Within HSEsol, Cd6S2SeTe3 [Cm] (-1% biaxial strain in the (001) plane) is found to have a computed band gap of 1.09 eV.
Within HSE06, intermetallic La6SnPb2 [Amm2] is found to have a volume of 34.2 Å³/atom.